Calculated properties

At the r2SCAN level, Fe2O(AsO4) (No. 109) shows a largest altermagnetic splitting of 0.29 eV.

According to r2SCAN+U, CoO (No. 194) has a largest altermagnetic splitting of 0.47 eV, a mean altermagnetic splitting of 0.086 eV and a lead of the best altermagnetic order over the best other of 38.8 meV per magnetic atom.

According to r2SCAN+U, Cr3O2F5 (No. 15) has a largest altermagnetic splitting of 0.18 eV, a mean altermagnetic splitting of 0.027 eV and a lead of the best altermagnetic order over the best other of 1.3 meV per magnetic atom.

At the r2SCAN level, KPdF3 (No. 62) shows a largest altermagnetic splitting of 0.04 eV and a mean altermagnetic splitting of 0.003 eV.

According to r2SCAN+U, CoF2 (No. 205) has a largest altermagnetic splitting of 0.15 eV, a mean altermagnetic splitting of 0.025 eV and a lead of the best altermagnetic order over the best other of 0.1 meV per magnetic atom.

At the r2SCAN level, CuNi(TeO3)2 (P21/c) shows a largest altermagnetic splitting of 0.21 eV, a mean altermagnetic splitting of 0.030 eV and a lead of the best altermagnetic order over the best other of 0.3 meV per magnetic atom.

At the r2SCAN level, NaMn2SbPo (No. 109) shows a largest altermagnetic splitting of 0.54 eV, a mean altermagnetic splitting of 0.189 eV and a lead of the best altermagnetic order over the best other of 0.8 meV per magnetic atom.

According to r2SCAN+U, CdFeVO5 (No. 15) has a largest altermagnetic splitting of 0.21 eV, a mean altermagnetic splitting of 0.060 eV and a lead of the best altermagnetic order over the best other of 1.1 meV per magnetic atom.

According to r2SCAN+U+rVV10, Mn2FeCl6 (P21212) has a largest altermagnetic splitting of 0.39 eV, a mean altermagnetic splitting of 0.088 eV and a lead of the best altermagnetic order over the best other of 5.1 meV per magnetic atom.

At the r2SCAN+rVV10 level, CsMnWCl7 (No. 131) shows a largest altermagnetic splitting of 0.29 eV, a mean altermagnetic splitting of 0.041 eV and a lead of the best altermagnetic order over the best other of 4.0 meV per magnetic atom.

At the r2SCAN level, Ba4Mn3O10 (No. 64) shows a largest altermagnetic splitting of 0.07 eV, a mean altermagnetic splitting of 0.006 eV and a lead of the best altermagnetic order over the best other of 0.0 meV per magnetic atom.

According to r2SCAN+U, ScMoO3 (No. 161) has a largest altermagnetic splitting of 0.20 eV, a mean altermagnetic splitting of 0.032 eV and a lead of the best altermagnetic order over the best other of 10.8 meV per magnetic atom.

At the r2SCAN+U level, KCrCl3 (No. 9) shows a largest altermagnetic splitting of 0.16 eV, a mean altermagnetic splitting of 0.060 eV and a lead of the best altermagnetic order over the best other of 11.5 meV per magnetic atom.

At the r2SCAN level, MnSiP2 (I-42d) shows a largest altermagnetic splitting of 0.26 eV, a mean altermagnetic splitting of 0.042 eV and a lead of the best altermagnetic order over the best other of 78.0 meV per magnetic atom.

According to r2SCAN+U, LiMnFeCl6 (No. 5) has a largest altermagnetic splitting of 0.27 eV, a mean altermagnetic splitting of 0.036 eV and a lead of the best altermagnetic order over the best other of 9.0 meV per magnetic atom.

At the r2SCAN level, KMoF4 (No. 127) shows a largest altermagnetic splitting of 0.01 eV and a lead of the best altermagnetic order over the best other of -0.2 meV per magnetic atom.